First-principles data

Formula	Space group	Functional	Remark	Magnetic moment [Bohr magnetons per atom]
trigonal NaLaNi	P-3m1, trigonal	r2SCAN meta-GGA	-	0.00
monoclinic Sc31GaO32(O2)16	Cm, monoclinic	r2SCAN meta-GGA	-	0.00
rhombohedral Sc3Rh4Cu	R-3m, rhombohedral	r2SCAN meta-GGA	-	0.00
orthorhombic Gd3TaO7	Cmcm, orthorhombic	r2SCAN meta-GGA	the magnetic order is undecided	0.64
monoclinic InZr2Te4	P2/m, monoclinic	r²SCAN+rVV10	-	0.00
monoclinic Zn16Ti7SnO32	C2/m, monoclinic	r²SCANh	-	0.00
orthorhombic Zr2TiN	C2221, orthorhombic	r2SCAN meta-GGA	-	0.00
cubic Mg31PdGe16	I-43m, cubic	B3LYP	-	0.00
trigonal Ca3Pd2Zn2As4	P-3m1, trigonal	r2SCAN meta-GGA	-	0.00
Ti3SiN	Cmcm	r²SCAN+rVV10	-	0.00
tetragonal SrBe8Cd7Sn16P32	P-4, tetragonal	r²SCANh	-	0.00
orthorhombic Mg2Ni4Ga3	Cmce, orthorhombic	r2SCAN meta-GGA	-	0.00
orthorhombic TlDy6S4	Cmcm, orthorhombic	r2SCAN meta-GGA	4f moments left out	0.00
anatase titania	-	r²SCANh	-	0.00
orthorhombic W3MnB4	Pmm2, orthorhombic	r2SCAN meta-GGA	-	0.34
monoclinic RbPtAs	P21/c, monoclinic	r2SCAN meta-GGA	-	0.00
monoclinic HgCd2S3	Cc, monoclinic	HSE06+D3	-	0.00
orthorhombic Ca23PtHf4O32	Cmmm, orthorhombic	r2SCAN meta-GGA	-	0.00
hexagonal Y3SiN2	P63/mmc, hexagonal	DFT (PBEsol)	-	0.00
Ca3PtBi2	Pnma	r2SCAN meta-GGA	-	0.00
ErPtCu4	R3m	r2SCAN meta-GGA	4f moments left out	0.00
hexagonal Sr2PdCu	P63/mmc, hexagonal	r²SCAN+rVV10	-	0.00
tetragonal Na2AgSn2	I41/amd, tetragonal	r²SCAN+rVV10	-	0.00
orthorhombic LiGe3Te4	Amm2, orthorhombic	r²SCAN+rVV10	-	0.00
CeMnRuGe2	I-4m2	r2SCAN meta-GGA	-	0.73
rhombohedral TiNb3O6	R-3, rhombohedral	r²SCAN+rVV10	-	0.00
monoclinic Cs2Sr3Cl8	C2/m, monoclinic	r2SCAN meta-GGA	-	0.00
tetragonal HfPd5Ge	P4/mmm, tetragonal	r2SCAN meta-GGA	-	0.00
rhombohedral Ra2Mg17	R-3m, rhombohedral	r2SCAN meta-GGA	-	0.00
triclinic Mn21O40	P1, triclinic	r²SCAN+U	-	0.97
Lu7Y8CoO16(O2)8	Cm	r2SCAN meta-GGA	the magnetic order is undecided	0.08
orthorhombic NiRh2Te2	Ibam, orthorhombic	r2SCAN meta-GGA	-	0.00